Simulation summary

r2SCAN+D3(BJ) predicts that a neutral missing indium atom (site 2 of 2) in ScInAlN3 [P2/m] (48-atom cell) has a largest on-site spin moment of 0.101 μ_B.
DFT-PBEsol gives a neutral missing sulfur atom (site 3 of 3) in Pb8S5SeTe2 [P2/m] (32-atom cell) a theoretical energy gap between occupied and unoccupied states of 0.000 eV.